First-principles data

At the MS-B86bl level, the (100) Np surface [P4/nmm] (slab thickness = 11.4 Å) shows a mean density of states in a window of roughly ±0.2 eV centred on EF of 2.849 states/eV per atom. At the DFT (r2SCAN) level, Sn_Al (10-fold site) in intermetallic LaAl [Cmcm] (1-in-16 replacement) shows a substitution energy E_sub of -0.55 eV. According to SOGGA, neutral v_F (site 1 of 3) in TiAgF6 (titanium silver fluoride) [P-1] (32-atom host supercell) (remark: doubtful: the moment doesn't fit the electron count, so bands are partly filled on this k-mesh) has a total spin magnetic moment of the cell of 1.246 μ_B and a maximum site-projected spin moment of 0.540 μ_B. According to HISS, Ti_Nb in 1T-NbTe2 (1-in-9 replacement) has a mean density of states in a window of roughly ±0.4 eV centred on EF of 0.447 states/eV per atom. According to r²SCAN+rVV10, a neutral O interstitial in SrPt3Si2 [P63/mmc] (36-atom cell) (remark: doubtful) has a mean density of states in a window of roughly ±0.4 eV centred on EF of 0.403 states/eV per atom. At the DFT (r2SCAN) level, InAlSe2 (indium aluminum selenide) [R3m] shows a lowest Γ-point phonon frequency excluding acoustic modes (imaginary reported as negative) of 21.96 cm-1. According to r²SCAN-L, a neutral Sn interstitial in Ti6Sn2O [P-3m1] (27-atom cell, from the pure elements) (remark: doubtful: it includes the strain energy of another functional's geometry) has an energy of formation of 4.87 eV. According to SevenNet-l3i5 (machine-learned potential), P_C (site 1 of 3) in Y4C5 (yttrium carbide) [Pbam] (1-in-20 replacement) has a substitution energy E_sub of -1.78 eV. According to hybrid DFT (HSE06), the (110) surface of ZrCu2Ga [Fm-3m] (6.5 Å film) has a work function Φ of 4.37 eV. At the BEEF-vdW level, Be_Al (site 2 of 4) in Al7P2As5 [I-4m2] (1-in-14 replacement) (remark: doubtful: it includes the strain energy of another functional's geometry) shows a substitution energy E_sub of 1.50 eV. According to mBJ, BeCdGe2As4 [I-4] has an electron effective mass of 0.25 m₀. According to rev-vdW-DF2, a film, in (110) orientation, of YSi2 (yttrium silicide) (thickness ≈ 8 Å, Lu substituted for the outermost Y) has a work function Φ of 4.10 eV. According to r²SCAN+D3(BJ)-ATM+SOC, neutral v_Mo in Nb4MoCN4 [P3m1] (40-atom host supercell) has a mean density of states in a window of roughly ±0.4 eV centred on EF of 0.282 states/eV per atom. At the r²SCAN+D4 level, the (100) surface of La2AlSi (lanthanum aluminum silicide) [P2_1/m] (slab thickness = 5.8 Å) shows a surface energy per unit area of 1.16 J/m2. At the hybrid DFT (HSE06) level, the (010) surface of Rb2AgTaS4 (rubidium silver tantalum sulfide) [Fddd] (slab thickness = 10.1 Å) shows a calculated energy band gap of 2.63 eV. According to DFT (r2SCAN), Na3AgTe4O14 [C2/m] has a mean interatomic distance between silver and its 2 nearest neighbouring atoms of 2.491 Å and a mean interatomic distance between sodium and its 2 nearest neighbouring atoms of 2.347 Å. At the PET-OMat-S (machine-learned potential) level, Ti5Pd [P4/mmm] shows a stiffness matrix element C44 of 69.94 GPa, a Hill-averaged Poisson ratio of 0.328, a longitudinal sound velocity vl (polycrystalline) of 5.509 km s⁻¹, a vt (polycrystal) of 2.788 km s⁻¹ and a Debye temperature (elastic) of 363.7 K. According to DFT-LDA, Ge substituting for Al in In2AlAs3 [Cm] (1 in 5) has a calculated HOMO-LUMO energy gap ΔEHL of 0.000 eV. According to DFT (r2SCAN), neutral Ti_Al (site 2 of 3) in intermetallic TiRh4Al3 [P4/mmm] (32-atom host supercell) has a mean outward displacement of first-shell atoms from the defect site of -0.012 Å and a maximum atomic displacement in the host lattice of 0.045 Å. At the DFT (r2SCAN) level, the (110) intermetallic TiRuRhIn surface [F-43m] (slab thickness = 8.8 Å) shows a mean density of states in a window of roughly ±0.2 eV centred on EF of 0.533 states/eV per atom. At the EV93 level, the (11-20) surface of Cs2KI3 (cesium potassium iodide) [P-3m1] (slab thickness = 7.9 Å) shows a conduction band minimum below the vacuum level of 1.74 eV. At the hybrid DFT (HSE06) level, neutral Ge_Ru (site 3 of 3) in Sc6Ru5Ge (scandium ruthenium germanide) [Immm] (24-atom supercell, elemental reference states) (remark: doubtful: it includes the strain energy of another functional's geometry) shows an energy of formation of -0.66 eV. According to hybrid DFT (HSE06), the (100) MgSbSe2I surface [C2/m] (slab thickness = 13.2 Å) has a valence band maximum below the vacuum level of 5.91 eV. According to DFT (PBEsol), neutral Fe_Pd in PdFeCl4 (palladium iron chloride) [I-4] (24-atom host supercell) has a total spin magnetic moment of the cell of 20 μ_B and a maximum site-projected spin moment of 3.401 μ_B. According to r²SCAN+D3(BJ)-ATM, neutral v_Sn (site 3 of 3) in HfSn3O8 (hafnium tin oxide) [Cm] (36-atom supercell, elemental reference states) has an energy of formation of 11.96 eV. According to BEEF-vdW, Li_Ga (site 1 of 3) in intermetallic Sr2Ir3PtGa4 [P-4m2] (1-in-16 replacement) has a mean density of states in a window of roughly ±0.4 eV centred on EF of 0.366 states/eV per atom. According to DFT (r2SCAN), intermetallic TiAgIn [P6_3/mmc] has a formation energy per atom of -0.06 eV/atom. According to r²SCAN+SOC, a neutral Ba-on-Al antisite (5-fold site) in BaAuAl6 [P4/mmm] (32-atom cell) has a mean density of states in a window of roughly ±0.4 eV centred on EF of 0.299 states/eV per atom. According to hybrid DFT (HSE06), Zn_Ag (site 2 of 2) in Ag2PbSnCl6 (silver lead tin chloride) [R3] (25% Zn doping) (remark: doubtful) has a total spin magnetic moment of the cell of 0.500 μ_B and a maximum site-projected spin moment of 0.071 μ_B. According to hybrid DFT (HSE06), the (11-20) surface of K2CuIrH6 (potassium copper iridium hydride) [P-3m1] (slab thickness = 11.3 Å) has a conduction band minimum below the vacuum level of 1.58 eV. According to DFT-LDA, the (11-20) Hg2Zn2S3Te surface [P3m1] (slab thickness = 6.1 Å) has a calculated energy band gap of 1.38 eV. According to hybrid DFT (HSE06), Al3B3N3SbP2 [P31m] (remark: doubtful: it includes the strain energy of another functional's geometry) has an AlBNP–AlBNSb mixing energy (P3m1 endmembers as reference) of -2.679 meV/atom.